compound  symmetry  case  theory  maximum distance from As to its first-shell neighbors [angstrom]  average transverse strain [%]
Ba2Al4AsP3  P21  -0.5% uniaxial strain along [100]  DFT (PBE)  2.567  0.180